formula; symmetry; case; theory; remark; result; measured
YSc2Al; No. 123; neutral Sc on the Al site (Sc_Al), 32-atom cell; GGA-PBEsol; -; density of states within about 0.4 eV of the Fermi level 1.250 states/eV per atom; -
TaWMoP3; No. 187; -; HSE06; -; density of states within about 0.4 eV of the Fermi level 0.360 states/eV per atom; -
La3Au2Ag3; No. 157; substitutional Cu on the Au site (Cu_Au), 1 in 6; HSE06; -; density of states within about 0.4 eV of the Fermi level 0.619 states/eV per atom; -
W2CoPt; No. 139; neutral W on the Pt site (W_Pt), 36-atom cell; GGA-PBEsol; -; density of states within about 0.4 eV of the Fermi level 0.730 states/eV per atom; -
BaPdN; No. 131; -; r²SCAN; -; density of states within about 0.4 eV of the Fermi level 0.423 states/eV per atom; -
Ba3Zr2O6; No. 139; neutral O interstitial (O_i), 33-atom cell; M11-L; doubtful: the average over energy may be far from the value at the Fermi level itself, and can even change the other way; density of states within about 0.4 eV of the Fermi level 0.161 states/eV per atom; -
rocksalt MnN; No. 225; substitutional Nb on the Mn site (Nb_Mn), 1 in 16; GGA-PBEsol; not the ground state; "density of states within about 0.4 eV of the Fermi level 0.618 states/eV per atom; spin polarisation near the Fermi level -19.54 %; net spin moment of the cell 39.74 μB; largest spin moment on one atom 2.469 μB"; -
Au13Cu3; No. 38; substitutional Pt on the Au site (Pt_Au) (site 4 of 7), 1 in 26; HISS; -; density of states within about 0.4 eV of the Fermi level 0.212 states/eV per atom; -
Ge5Si4C; No. 44; -; r²SCAN+SOC; -; density of states within about 0.4 eV of the Fermi level 0.057 states/eV per atom; -
Ag4Au4Ga2Sb; No. 12; -; r²SCAN; doubtful: the k-mesh, or the interpolation on it, may be too coarse; density of states within about 0.4 eV of the Fermi level 0.282 states/eV per atom; -
CaMgScIn; No. 216; substitutional Ag on the Mg site (Ag_Mg), 1 in 8; GGA-PBEsol; -; density of states within about 0.4 eV of the Fermi level 0.648 states/eV per atom; -
Ti2ZnN MAX phase; -; substitutional Bi on the Ti site (Bi_Ti), 6.25% Bi; r²SCAN+SOC; -; density of states within about 0.4 eV of the Fermi level 0.449 states/eV per atom; -
PtPd14Bi; No. 38; neutral Pt on the Pd site (Pt_Pd) (site 2 of 7), 32-atom cell; r²SCAN; -; density of states within about 0.4 eV of the Fermi level 1.446 states/eV per atom; -
HfNbTe4; No. 164; substitutional Al on the Nb site (Al_Nb), 1 in 4; rVV10; -; density of states within about 0.4 eV of the Fermi level 0.453 states/eV per atom; -
D019 Ti3In; No. 194; -; N12; -; density of states within about 0.4 eV of the Fermi level 1.336 states/eV per atom; -
RhCu2; No. 164; -; HSEsol; -; density of states within about 0.4 eV of the Fermi level 0.453 states/eV per atom; -
Si8Ge5Sn3; P1; neutral Ge vacancy (site 2 of 5), 32-atom cell; LDA; -; density of states within about 0.4 eV of the Fermi level 0.191 states/eV per atom; -
WRu4Al3; No. 139; neutral W vacancy (V_W), 32-atom cell; GGA-PBEsol; -; density of states within about 0.4 eV of the Fermi level 0.645 states/eV per atom; -
Zr5C4N; Immm; -; OFR2; -; density of states within about 0.4 eV of the Fermi level 0.173 states/eV per atom; -
TaIr7; Fm-3m; neutral H interstitial, 32-atom cell; GGA-PBEsol; -; density of states within about 0.4 eV of the Fermi level 0.709 states/eV per atom; -
CaTi2O4; No. 63; substitutional Cu on the Ca site (Cu_Ca), 1 in 6; GGA-PBEsol; -; density of states within about 0.4 eV of the Fermi level 0.403 states/eV per atom; -
Mg5Rh6Cu; No. 12; substitutional Fe on the Rh site (Fe_Rh) (next to 2 Cu, 6 Mg and 6 Rh), 1 in 12; HSE03; -; "density of states within about 0.4 eV of the Fermi level 0.455 states/eV per atom; spin polarisation near the Fermi level -1.57 %; net spin moment of the cell 3.583 μB; largest spin moment on one atom 3.510 μB"; -
Mn3SnN; No. 63; -; BEEF-vdW; -; "density of states within about 0.4 eV of the Fermi level 0.830 states/eV per atom; spin polarisation near the Fermi level -28.83 %; largest spin moment on one atom 2.519 μB"; Mn3SnN (T1 tetragonal (c/a > 1)): ordered moment = 3.5 μB (for Mn, Mn(III) site, approximate, preliminary data, neutron diffraction)
Zr4CoP; No. 124; substitutional Rh on the Co site (Rh_Co), 1 in 4; BLYP; -; density of states within about 0.4 eV of the Fermi level 0.995 states/eV per atom; -
MgLaSn; No. 157; neutral Sn interstitial (Sn_i), 27-atom cell; optB88-vdW; -; density of states within about 0.4 eV of the Fermi level 0.544 states/eV per atom; -
Ti4N3; No. 139; substitutional C on the N site (C_N) (site 2 of 2), 16.7% C; GGA-PBEsol; -; density of states within about 0.4 eV of the Fermi level 0.546 states/eV per atom; -
Ba7ZrCa4Au4; No. 44; far pair; WC; -; density of states within about 0.4 eV of the Fermi level 1.062 states/eV per atom; -
B1 TiC; -; -; vdW-DF; -; density of states within about 0.4 eV of the Fermi level 0.147 states/eV per atom; -
SrEuAu2Zn4Ge2; No. 38; -; rev-vdW-DF2+U; -; "density of states within about 0.4 eV of the Fermi level 0.325 states/eV per atom; spin polarisation near the Fermi level 1.88 %; largest spin moment on one atom 6.723 μB"; -
Hf4ZnGaN2; No. 187; neutral Zn vacancy (V_Zn), 32-atom cell; HSE06; -; density of states within about 0.4 eV of the Fermi level 0.314 states/eV per atom; -
Hf5Sb3; No. 69; neutral Sb vacancy (V_Sb) (10-fold site), 32-atom cell; r²SCAN; -; density of states within about 0.4 eV of the Fermi level 0.606 states/eV per atom; -
Cu; Fm-3m; V substituting for Cu, 6.25% V; LDA; -; "density of states within about 0.4 eV of the Fermi level 0.529 states/eV per atom; spin polarisation near the Fermi level 18.22 %; net spin moment of the cell 2.264 μB; largest spin moment on one atom 1.483 μB"; -